Computed values

According to PBE0-D3(BJ) on r2SCAN+rVV10 geometries, the reaction B-C + HF → B-F + H-C of one molecule with one B-C bond in non-crystalline SiBCN with 8 atom % H (represented by Si28B24N54C8H10) (at one 1.57 Å bond picked as typical, with the attacked B bonded to 2 N and 1 C, and the leaving C to 2 B and 2 Si at angles of 108°, 113° and 114° to the bond) (remark: the glass is a bond-switching model; this glass's gap and easiest reactions may be those of defects; the molecule splits at another bond first) has a theoretical zone-centre energy gap of the cell at the product geometry of 4.34 eV.